Relaxed structures from a DFT study of Na on Al's site at the threading edge (a-type) dislocation in AlN (P63mc)

They can include metastable forms and reference structures, such as a clean host or a free molecule. Learned potentials proposed many of the starting structures, and made any amorphous part.

The defect in the dipole's cell (Al339N340Na, net moment 2 μB), relaxed in r2SCAN:
680
Lattice="26.4386 0 -0.0002 1.6211 26.9622 -0.0001 0 0 9.9566" pbc="T T T"
Na 20.408 21.804 0.102
N 8.997 9.063 1.82
N 22.229 16.216 1.845
N 23.612 18.948 1.843
N 18.893 0.191 1.897
N 22.176 0.159 1.9
N 25.464 0.246 1.898
N 2.348 0.416 1.896
N 15.561 0.383 1.897
N 5.667 0.593 1.897
N 12.242 0.585 1.898
N 8.955 0.674 1.899
N 20.551 2.822 1.894
N 23.789 2.832 1.895
N 0.617 2.926 1.895
N 17.302 2.911 1.896
N 3.931 3.094 1.897
N 13.996 3.096 1.898
N 7.29 3.305 1.9
N 10.641 3.313 1.901
N 18.996 5.528 1.893
N 22.174 5.48 1.891
N 25.363 5.516 1.892
N 2.148 5.634 1.897
N 15.79 5.655 1.898
N 5.441 5.849 1.904
N 12.504 5.879 1.906
N 8.983 6.252 1.932
N 20.659 8.195 1.884
N 23.723 8.178 1.883
N 17.621 8.306 1.885
N 26.78 8.261 1.883
N 3.345 8.444 1.88
N 14.64 8.494 1.881
N 6.226 8.732 1.857
N 11.773 8.771 1.856
N 22.202 10.883 1.876
N 25.19 10.921 1.875
N 19.226 10.979 1.879
N 1.702 11.098 1.877
N 16.296 11.181 1.881
N 4.606 11.353 1.872
N 13.391 11.4 1.872
N 7.498 11.613 1.858
N 10.493 11.629 1.857
N 20.74 13.63 1.87
N 23.691 13.574 1.866
N 26.615 13.747 1.873
N 17.846 13.879 1.883
N 3.078 14.004 1.877
N 14.921 14.066 1.877
N 6.002 14.225 1.871
N 8.996 14.309 1.869
N 11.992 14.252 1.871
N 25.114 16.366 1.862
N 19.397 16.583 1.889
N 1.551 16.66 1.878
N 16.453 16.739 1.88
N 4.489 16.867 1.877
N 13.503 16.906 1.878
N 7.483 16.977 1.876
N 10.502 16.989 1.876
N 21.043 19.305 1.858
N 26.379 19.302 1.875
N 18.067 19.394 1.876
N 2.887 19.5 1.879
N 5.913 19.625 1.881
N 15.083 19.556 1.882
N 8.977 19.677 1.882
N 12.042 19.654 1.882
N 24.055 21.774 1.907
N 27.384 22.034 1.895
N 16.85 22.147 1.883
N 4.173 22.205 1.89
N 7.363 22.31 1.889
N 10.529 22.337 1.888
N 13.682 22.284 1.889
N 22.145 24.427 1.903
N 25.494 24.511 1.903
N 18.755 24.628 1.886
N 2.398 24.71 1.896
N 15.427 24.845 1.895
N 5.69 24.877 1.894
N 8.942 24.973 1.894
N 12.173 24.965 1.894
Al 18.911 2.007 2.471
Al 22.17 1.97 2.474
Al 25.438 2.047 2.475
Al 2.306 2.208 2.476
Al 15.613 2.183 2.473
Al 5.64 2.394 2.476
Al 12.285 2.389 2.475
Al 8.966 2.487 2.475
Al 20.574 4.623 2.475
Al 23.775 4.629 2.477
Al 0.56 4.719 2.478
Al 17.366 4.711 2.476
Al 3.832 4.881 2.481
Al 14.106 4.887 2.479
Al 7.186 5.091 2.502
Al 10.747 5.106 2.498
Al 19.104 7.325 2.481
Al 22.185 7.275 2.479
Al 25.278 7.31 2.48
Al 1.911 7.424 2.483
Al 16.057 7.45 2.483
Al 4.915 7.613 2.485
Al 13.075 7.644 2.484
Al 7.752 7.92 2.489
Al 10.262 7.948 2.494
Al 20.688 9.985 2.48
Al 23.707 9.966 2.479
Al 17.7 10.103 2.481
Al 26.717 10.052 2.48
Al 3.238 10.239 2.479
Al 14.765 10.297 2.478
Al 6.14 10.508 2.474
Al 11.865 10.544 2.475
Al 9 10.76 2.473
Al 22.202 12.658 2.478
Al 25.197 12.697 2.478
Al 19.228 12.765 2.48
Al 1.7 12.888 2.477
Al 16.32 12.985 2.478
Al 4.607 13.14 2.476
Al 13.401 13.187 2.476
Al 7.519 13.363 2.478
Al 10.482 13.378 2.478
Al 23.71 15.329 2.475
Al 20.722 15.395 2.48
Al 26.632 15.525 2.476
Al 17.861 15.685 2.481
Al 3.083 15.796 2.477
Al 14.929 15.858 2.478
Al 6.015 15.999 2.478
Al 11.982 16.026 2.478
Al 8.996 16.078 2.478
Al 22.227 17.931 2.464
Al 25.089 18.125 2.471
Al 19.493 18.409 2.477
Al 1.48 18.454 2.478
Al 16.525 18.531 2.475
Al 4.436 18.651 2.477
Al 13.537 18.693 2.476
Al 7.459 18.758 2.477
Al 10.505 18.771 2.476
Al 22.733 20.476 2.482
Al 25.856 21.039 2.463
Al 18.308 21.138 2.507
Al 2.622 21.271 2.469
Al 15.222 21.346 2.464
Al 5.8 21.406 2.472
Al 12.092 21.441 2.473
Al 8.954 21.462 2.474
Al 23.853 23.594 2.466
Al 20.402 23.798 2.481
Al 27.223 23.817 2.47
Al 17.029 23.927 2.455
Al 4.086 23.99 2.472
Al 7.337 24.099 2.473
Al 10.555 24.127 2.473
Al 13.77 24.072 2.471
Al 22.154 26.277 2.466
Al 25.456 26.325 2.472
Al 18.803 26.439 2.457
Al 2.344 26.501 2.473
Al 15.482 26.639 2.47
Al 5.662 26.67 2.473
Al 8.946 26.772 2.473
Al 12.201 26.764 2.472
N 20.073 21.922 2.62
N 7.718 7.836 4.342
N 10.292 7.851 4.344
N 9.002 10.73 4.33
N 23.717 15.304 4.349
N 22.216 17.875 4.323
N 25.081 18.108 4.339
N 18.91 2.032 4.385
N 22.17 1.989 4.385
N 25.44 2.071 4.384
N 2.307 2.237 4.385
N 15.608 2.219 4.385
N 5.645 2.422 4.39
N 12.28 2.418 4.39
N 8.965 2.511 4.391
N 20.576 4.636 4.38
N 23.775 4.643 4.38
N 0.556 4.737 4.381
N 17.37 4.727 4.382
N 3.828 4.903 4.386
N 14.11 4.91 4.387
N 7.205 5.127 4.393
N 10.733 5.137 4.394
N 19.11 7.322 4.373
N 22.186 7.277 4.373
N 25.274 7.311 4.372
N 1.898 7.418 4.37
N 16.072 7.44 4.371
N 4.885 7.591 4.363
N 13.108 7.618 4.364
N 20.685 9.976 4.368
N 23.709 9.959 4.367
N 26.723 10.04 4.367
N 17.695 10.086 4.369
N 3.244 10.221 4.366
N 14.762 10.275 4.368
N 6.144 10.481 4.355
N 11.863 10.514 4.355
N 22.2 12.646 4.362
N 19.213 12.743 4.365
N 25.208 12.681 4.361
N 1.716 12.869 4.365
N 16.309 12.962 4.37
N 4.622 13.119 4.363
N 13.389 13.165 4.364
N 7.528 13.343 4.353
N 10.475 13.357 4.353
N 20.703 15.367 4.356
N 26.643 15.508 4.36
N 17.855 15.664 4.372
N 3.094 15.776 4.366
N 14.919 15.838 4.369
N 6.023 15.984 4.363
N 11.974 16.01 4.364
N 8.996 16.066 4.362
N 1.472 18.435 4.368
N 19.499 18.387 4.372
N 16.524 18.515 4.37
N 4.432 18.641 4.37
N 13.532 18.681 4.371
N 7.457 18.753 4.37
N 10.501 18.765 4.37
N 22.661 20.539 4.398
N 25.824 21.045 4.393
N 18.251 21.155 4.405
N 2.607 21.277 4.384
N 15.204 21.346 4.374
N 5.793 21.414 4.38
N 12.086 21.444 4.377
N 8.95 21.468 4.378
N 23.843 23.606 4.395
N 27.218 23.837 4.387
N 20.348 23.862 4.403
N 4.083 24.011 4.384
N 17.019 23.959 4.379
N 7.337 24.116 4.382
N 10.553 24.142 4.382
N 13.766 24.089 4.383
N 22.15 26.295 4.387
N 25.456 26.348 4.388
N 2.346 26.53 4.385
N 18.789 26.496 4.377
N 5.664 26.697 4.386
N 15.475 26.673 4.385
N 8.947 26.794 4.386
N 12.199 26.787 4.386
Al 19.89 22.057 4.674
Al 5.43 5.858 4.941
Al 12.519 5.886 4.939
Al 8.991 6.308 4.861
Al 8.999 9.003 4.942
Al 18.881 0.224 4.958
Al 22.171 0.184 4.96
Al 25.466 0.275 4.962
Al 2.351 0.447 4.963
Al 15.551 0.425 4.96
Al 5.67 0.618 4.962
Al 12.239 0.609 4.961
Al 8.956 0.694 4.96
Al 20.55 2.842 4.961
Al 17.3 2.934 4.959
Al 23.789 2.852 4.962
Al 0.618 2.951 4.961
Al 3.932 3.122 4.96
Al 13.995 3.123 4.959
Al 7.292 3.333 4.954
Al 10.641 3.337 4.953
Al 19 5.536 4.961
Al 22.175 5.49 4.962
Al 25.36 5.528 4.961
Al 2.139 5.647 4.957
Al 15.8 5.664 4.956
Al 20.659 8.191 4.966
Al 23.722 8.176 4.966
Al 17.624 8.296 4.966
Al 26.778 8.256 4.966
Al 3.34 8.431 4.966
Al 14.647 8.477 4.965
Al 6.231 8.699 4.956
Al 11.769 8.734 4.957
Al 22.2 10.871 4.969
Al 25.198 10.908 4.968
Al 19.217 10.963 4.969
Al 1.714 11.08 4.967
Al 16.287 11.16 4.966
Al 4.62 11.33 4.964
Al 13.38 11.376 4.965
Al 7.512 11.584 4.962
Al 10.484 11.599 4.962
Al 20.727 13.607 4.971
Al 23.698 13.554 4.969
Al 26.63 13.728 4.967
Al 17.83 13.855 4.966
Al 3.096 13.981 4.965
Al 14.906 14.045 4.968
Al 6.018 14.204 4.965
Al 11.979 14.232 4.966
Al 8.998 14.293 4.964
Al 22.227 16.178 4.964
Al 25.119 16.347 4.967
Al 19.385 16.549 4.964
Al 1.562 16.637 4.967
Al 16.441 16.724 4.971
Al 4.498 16.85 4.969
Al 13.493 16.89 4.969
Al 7.487 16.966 4.967
Al 10.499 16.979 4.967
Al 23.576 18.921 4.953
Al 21.085 19.158 5.003
Al 26.354 19.278 4.972
Al 18.061 19.384 4.989
Al 2.875 19.488 4.972
Al 15.081 19.549 4.97
Al 5.909 19.621 4.97
Al 12.041 19.649 4.969
Al 8.975 19.675 4.968
Al 24.05 21.784 4.965
Al 27.375 22.048 4.966
Al 4.17 22.219 4.967
Al 16.795 22.172 4.989
Al 7.362 22.32 4.966
Al 10.528 22.345 4.966
Al 13.677 22.29 4.967
Al 22.144 24.473 4.969
Al 25.496 24.541 4.963
Al 2.398 24.738 4.965
Al 18.696 24.72 4.976
Al 5.692 24.9 4.965
Al 15.418 24.874 4.962
Al 8.944 24.99 4.964
Al 12.173 24.982 4.964
N 19.888 22.051 6.644
N 6.226 8.732 6.835
N 11.773 8.772 6.834
N 8.997 9.063 6.799
N 7.498 11.613 6.836
N 10.493 11.629 6.836
N 20.74 13.629 6.848
N 23.692 13.572 6.844
N 6.002 14.225 6.849
N 8.996 14.309 6.847
N 11.992 14.252 6.85
N 22.23 16.21 6.821
N 25.116 16.363 6.841
N 23.619 18.93 6.809
N 18.888 0.188 6.877
N 22.171 0.155 6.873
N 25.463 0.246 6.875
N 2.348 0.417 6.874
N 15.561 0.384 6.874
N 5.666 0.593 6.875
N 12.24 0.587 6.876
N 8.954 0.675 6.877
N 20.55 2.821 6.873
N 23.788 2.83 6.872
N 0.617 2.926 6.873
N 17.302 2.911 6.874
N 3.931 3.094 6.875
N 13.996 3.096 6.876
N 7.29 3.305 6.878
N 10.64 3.313 6.879
N 18.996 5.527 6.871
N 22.174 5.48 6.869
N 25.363 5.516 6.87
N 2.147 5.634 6.875
N 15.79 5.655 6.876
N 5.441 5.849 6.883
N 12.504 5.879 6.885
N 8.983 6.252 6.91
N 20.659 8.195 6.862
N 23.722 8.178 6.862
N 17.621 8.306 6.863
N 26.78 8.261 6.861
N 3.345 8.444 6.858
N 14.64 8.495 6.859
N 22.202 10.883 6.854
N 25.191 10.92 6.854
N 19.226 10.979 6.857
N 1.702 11.097 6.856
N 16.296 11.181 6.859
N 4.606 11.353 6.851
N 13.391 11.4 6.85
N 26.615 13.745 6.851
N 17.845 13.88 6.86
N 3.078 14.004 6.855
N 14.921 14.067 6.855
N 19.398 16.582 6.86
N 1.552 16.66 6.856
N 16.452 16.742 6.857
N 4.489 16.867 6.855
N 13.502 16.906 6.856
N 7.483 16.977 6.854
N 10.501 16.989 6.855
N 21.049 19.308 6.884
N 26.381 19.301 6.854
N 18.065 19.39 6.851
N 2.888 19.5 6.857
N 5.913 19.625 6.859
N 15.082 19.557 6.861
N 8.977 19.677 6.86
N 12.042 19.654 6.86
N 24.07 21.77 6.886
N 27.388 22.034 6.871
N 4.174 22.206 6.868
N 16.815 22.161 6.87
N 7.363 22.31 6.867
N 10.527 22.337 6.867
N 13.679 22.282 6.867
N 22.156 24.417 6.873
N 25.496 24.51 6.88
N 18.717 24.639 6.872
N 2.398 24.71 6.874
N 5.69 24.877 6.872
N 15.418 24.85 6.871
N 8.941 24.973 6.872
N 12.171 24.965 6.872
Al 22.231 17.922 7.44
Al 25.864 21.039 7.443
Al 2.624 21.272 7.448
Al 27.225 23.817 7.449
Al 25.454 26.325 7.449
Al 18.911 2.006 7.452
Al 22.169 1.966 7.452
Al 25.438 2.047 7.453
Al 2.306 2.208 7.454
Al 15.613 2.183 7.455
Al 5.64 2.394 7.454
Al 12.285 2.39 7.454
Al 8.966 2.487 7.454
Al 20.573 4.622 7.455
Al 23.774 4.628 7.455
Al 0.559 4.719 7.456
Al 17.366 4.711 7.455
Al 3.832 4.881 7.459
Al 14.106 4.887 7.458
Al 7.186 5.091 7.48
Al 10.747 5.106 7.476
Al 19.104 7.325 7.459
Al 22.185 7.275 7.458
Al 25.278 7.309 7.459
Al 1.911 7.423 7.461
Al 16.057 7.45 7.461
Al 4.915 7.613 7.463
Al 13.075 7.644 7.463
Al 7.752 7.92 7.467
Al 10.262 7.948 7.472
Al 20.688 9.985 7.458
Al 23.707 9.966 7.458
Al 17.7 10.103 7.459
Al 26.718 10.051 7.458
Al 3.238 10.239 7.457
Al 14.765 10.297 7.456
Al 6.14 10.508 7.452
Al 11.866 10.544 7.453
Al 9 10.76 7.451
Al 22.202 12.658 7.456
Al 25.197 12.696 7.456
Al 19.228 12.765 7.458
Al 1.701 12.887 7.456
Al 16.32 12.985 7.456
Al 4.607 13.14 7.454
Al 13.401 13.187 7.455
Al 7.519 13.363 7.456
Al 10.482 13.378 7.456
Al 23.711 15.326 7.454
Al 20.72 15.394 7.457
Al 26.634 15.523 7.455
Al 17.862 15.686 7.455
Al 3.084 15.796 7.456
Al 14.93 15.859 7.457
Al 6.015 15.999 7.457
Al 11.982 16.026 7.457
Al 8.996 16.078 7.456
Al 25.094 18.121 7.453
Al 19.489 18.405 7.46
Al 1.482 18.453 7.456
Al 16.526 18.534 7.464
Al 4.437 18.651 7.456
Al 13.537 18.692 7.456
Al 7.46 18.758 7.455
Al 10.505 18.77 7.455
Al 22.768 20.456 7.452
Al 18.329 21.165 7.461
Al 15.215 21.343 7.466
Al 5.801 21.406 7.451
Al 12.09 21.44 7.454
Al 8.954 21.462 7.452
Al 23.856 23.591 7.45
Al 20.386 23.744 7.467
Al 17.009 23.93 7.463
Al 4.086 23.99 7.45
Al 7.337 24.099 7.451
Al 10.553 24.127 7.452
Al 13.766 24.071 7.452
Al 22.15 26.265 7.455
Al 18.803 26.44 7.467
Al 2.344 26.501 7.451
Al 15.48 26.642 7.452
Al 5.662 26.67 7.451
Al 8.945 26.772 7.451
Al 12.201 26.764 7.451
N 1.899 7.418 9.348
N 16.072 7.438 9.349
N 4.885 7.591 9.341
N 13.108 7.617 9.343
N 7.718 7.836 9.321
N 10.292 7.851 9.322
N 20.685 9.975 9.346
N 23.709 9.959 9.345
N 26.724 10.039 9.345
N 17.694 10.084 9.347
N 3.244 10.221 9.344
N 14.761 10.274 9.346
N 6.144 10.481 9.334
N 11.862 10.514 9.333
N 9.002 10.73 9.308
N 22.201 12.643 9.34
N 19.212 12.74 9.343
N 25.21 12.679 9.339
N 1.716 12.869 9.343
N 16.306 12.958 9.347
N 4.622 13.119 9.342
N 13.388 13.163 9.342
N 7.528 13.343 9.331
N 10.475 13.357 9.331
N 23.72 15.299 9.327
N 20.704 15.361 9.335
N 26.643 15.509 9.339
N 17.849 15.65 9.348
N 3.095 15.776 9.345
N 14.916 15.833 9.347
N 6.023 15.984 9.342
N 11.973 16.01 9.342
N 8.996 16.066 9.34
N 22.239 17.857 9.296
N 25.08 18.112 9.322
N 19.485 18.337 9.349
N 1.473 18.435 9.346
N 4.433 18.641 9.349
N 7.457 18.753 9.349
N 10.502 18.765 9.349
N 18.286 21.106 9.313
N 20.432 23.929 9.314
N 18.91 2.031 9.363
N 22.178 1.999 9.362
N 25.442 2.073 9.362
N 2.308 2.238 9.363
N 15.608 2.213 9.365
N 5.645 2.422 9.368
N 12.281 2.415 9.369
N 8.966 2.51 9.369
N 20.576 4.636 9.359
N 23.777 4.646 9.358
N 0.557 4.738 9.359
N 17.37 4.726 9.361
N 3.828 4.903 9.364
N 14.11 4.907 9.365
N 7.205 5.127 9.371
N 10.734 5.136 9.373
N 19.109 7.321 9.351
N 22.186 7.277 9.351
N 25.275 7.312 9.35
N 16.52 18.498 9.355
N 13.533 18.681 9.35
N 22.674 20.54 9.361
N 25.831 21.047 9.373
N 2.609 21.278 9.363
N 15.213 21.347 9.367
N 5.794 21.414 9.358
N 12.089 21.445 9.357
N 8.951 21.469 9.356
N 23.853 23.613 9.376
N 27.221 23.839 9.366
N 4.084 24.011 9.363
N 17.032 23.953 9.368
N 7.337 24.117 9.361
N 10.554 24.142 9.361
N 13.77 24.089 9.362
N 22.18 26.331 9.369
N 25.462 26.352 9.366
N 2.348 26.531 9.364
N 18.79 26.485 9.371
N 5.665 26.698 9.364
N 15.477 26.667 9.365
N 8.947 26.794 9.364
N 12.2 26.786 9.364
Al 8.991 6.307 9.84
Al 18.887 0.215 9.929
Al 22.183 0.196 9.939
Al 25.469 0.277 9.94
Al 2.352 0.447 9.941
Al 15.558 0.41 9.938
Al 5.67 0.618 9.94
Al 12.242 0.605 9.939
Al 8.957 0.693 9.939
Al 20.551 2.84 9.938
Al 17.3 2.93 9.937
Al 23.792 2.856 9.94
Al 0.619 2.952 9.939
Al 3.932 3.122 9.938
Al 13.997 3.119 9.937
Al 7.293 3.332 9.932
Al 10.642 3.335 9.932
Al 19 5.535 9.939
Al 22.175 5.49 9.94
Al 25.361 5.529 9.939
Al 2.14 5.647 9.936
Al 15.801 5.662 9.934
Al 5.431 5.858 9.919
Al 12.52 5.885 9.917
Al 20.659 8.19 9.944
Al 23.722 8.176 9.944
Al 17.624 8.295 9.944
Al 26.779 8.257 9.944
Al 3.34 8.431 9.944
Al 14.647 8.475 9.943
Al 6.231 8.699 9.934
Al 11.769 8.733 9.935
Al 8.999 9.003 9.92
Al 22.201 10.87 9.947
Al 25.198 10.907 9.947
Al 19.217 10.96 9.947
Al 1.714 11.08 9.945
Al 16.286 11.157 9.944
Al 4.62 11.33 9.942
Al 13.379 11.375 9.943
Al 7.512 11.584 9.94
Al 10.484 11.599 9.94
Al 20.727 13.602 9.949
Al 23.7 13.55 9.948
Al 26.63 13.728 9.945
Al 17.827 13.848 9.944
Al 3.096 13.981 9.944
Al 14.905 14.042 9.946
Al 6.018 14.205 9.944
Al 11.979 14.232 9.944
Al 8.998 14.293 9.942
Al 22.229 16.167 9.945
Al 25.118 16.349 9.944
Al 19.376 16.528 9.946
Al 1.563 16.638 9.945
Al 16.44 16.717 9.949
Al 4.499 16.85 9.947
Al 13.494 16.89 9.946
Al 7.487 16.967 9.946
Al 10.499 16.979 9.945
Al 23.575 18.932 9.938
Al 21.067 19.087 9.946
Al 18.069 19.4 9.934
Al 15.088 19.549 9.946
Al 5.909 19.621 9.948
Al 8.976 19.676 9.946
Al 12.044 19.65 9.946
Al 24.055 21.788 9.937
Al 27.378 22.049 9.945
Al 16.886 22.135 9.925
Al 4.17 22.219 9.946
Al 7.363 22.321 9.945
Al 10.531 22.345 9.945
Al 13.688 22.289 9.946
Al 22.12 24.495 9.912
Al 25.495 24.543 9.94
Al 18.784 24.647 9.911
Al 2.399 24.739 9.943
Al 5.693 24.9 9.943
Al 15.436 24.86 9.941
Al 8.945 24.99 9.942
Al 12.177 24.98 9.942
Al 26.356 19.279 9.95
Al 2.876 19.488 9.95
